Simulation summary

crystal	symmetry	functional	result
Fe₃W(PO₄)₆	R3, rhombohedral	r2SCAN+U	Fe 3d orbital occupancy per atom 5.6; mean energy of the filled iron 3d states measured from the Fermi level -5.68 eV; W 5d orbital occupancy per atom 3.0; mean energy of the filled tungsten 5d states measured from the Fermi level -5.58 eV; P 3p orbital occupancy per atom 1.0; mean energy of the filled phosphorus 3p states measured from the Fermi level -5.09 eV
KGaGe	P6̄m2, hexagonal	r²SCAN	effective mass of electrons in the (001) plane 0.39 m_e; electron effective mass along [001] 0.99 m_e
CsHgNpS₃	Cmcm, orthorhombic	r2SCAN+rVV10	effective mass of electrons 0.38 m_e
Ca3Ag4Si4	Immm	r²SCAN	bulk modulus K 69 GPa
TaW₄Ir₅	P4/mmm, tetragonal	r²SCAN	CIELAB lightness L* 80; CIE a* -1; b* -1; CIE 1976 a,b chroma 2
K₂TiPoS₂	Cmcm, orthorhombic	r2SCAN+rVV10	S NQCC (absolute value) 2.16 MHz; S NQR frequency ν_NQR (highest line) 1.12 MHz
C₁₄H₁₄N₂O₂S	P1̄, triclinic	r2SCAN+rVV10	C 2p orbital occupancy per atom 2.8; C 2p-band center vs. VBM (occupied states) -5.21 eV; H 1s orbital occupancy per atom 0.7; H 1s-band center vs. VBM (occupied states) -6.21 eV; O 2p orbital occupancy per atom 4.4; O 2p-band center vs. VBM (occupied states) -4.23 eV
CaBiO₃	P2₁/c, monoclinic	r²SCAN	ratio of bulk modulus to shear modulus 2.23; P-wave velocity VP 5.37 km s⁻¹; shear sound velocity 2.84 km s⁻¹; mean acoustic wave velocity 3.18 km s⁻¹; Debye temperature (ΘD) 389 K; lower limit of lattice thermal conductivity 1.0 W m-1 K-1
LaAuOS	P2₁, monoclinic	r²SCAN	energy separation ΔE to the next valence band 0.00 eV
Sc₂Pd₃Au₄	C2/m, monoclinic	r²SCAN	ε2 at 3 eV excluding the intraband (Drude) term 18; ε2 at 5 eV excluding the intraband (Drude) term 7.0
Sr₇Sn(BO₃)₆	R3̄, rhombohedral	GW (G₀W₀@r2SCAN)	computed lowest direct bandgap 6.96 eV; quasiparticle weight at the valence band maximum 0.79; QP renormalization factor Z_CBM 0.85; computed SOC-corrected band gap 6.90 eV; computed smallest direct gap including spin–orbit coupling (SOC) 6.97 eV
ThAm2O6	P-3m1	r²SCAN	magnitude of the Am spin magnetic moment with spin-orbit coupling 4.62 Bohr magnetons; net μ_spin (SOC) 9.67 μB per formula unit